First-principles data

| Compound | Space group | Case | Functional | Remark | Result |
|---|---|---|---|---|---|
| gas-phase dissociative electron attachment e⁻ + SiMe2(NCO) → SiMe2 + NCO⁻ | - | - | ωB97M-V//ωB97X-D3(BJ) | not checked against measurements | thermodynamic threshold energy at 0 K 0.46 eV |
| the gas-phase dissociation CdI2 → CdI + I | - | - | r2SCAN-D4//ωB97X-D3(BJ) | not checked against measurements | energy required to break the bond at T = 0 K 2.84 eV |
| alpha-Al2O3 | #167 | V_Al–C_Al pair, charge +2, spin 2, about C1 symmetry, nucleus: O with 3 Al at 1.87 to 1.94 Å, 5.07 Å from the atom with the most spin, mean of 2 alike | PBEsol on HSE06 geometries | the ground state is unsure | isotropic hyperfine interaction with the oxygen-17 nucleus -6.10 MHz; anisotropic part b of the ¹⁷O hyperfine interaction (A∥ = a_iso + 2b) -22.0 MHz; nuclear quadrupole coupling constant of ¹⁷O -8.47 MHz; N↑ − N↓ in the atom's Voronoi cell 0.574 electrons |
| low-density amorphous InGaZnO4 (4.75 g/cm³) | - | O atom (neighbours Zn at 1.91 Å (which has 4 O), In at 2.07 Å (4 O), In at 2.20 Å (5 O); 2.87 Å from the defect) at an O vacancy (charge 0; the missing O was bonded to 3 In; nearest metals In at 1.8 Å, In at 1.9 Å, In at 2.3 Å, Ga at 3.2 Å and Zn at 3.6 Å) | r2SCAN ΔSCF | not checked against measurements; a learned potential made the glass | O 1s core-level binding energy shift relative to the O average in the defect-free film -0.62 eV |